{"compound": "monoclinic Ca₄ZnO₅", "space_group": "C2/m", "method": "derived from DFT (r2SCAN)", "band gap of the r2SCAN starting point for G0W0 [eV]": 4.00}
{"compound": "cubic Ba₂InNbO₆", "space_group": "Fm-3m", "method": "derived from DFT (r2SCAN)", "band gap of the r2SCAN starting point for G0W0 [eV]": 4.04}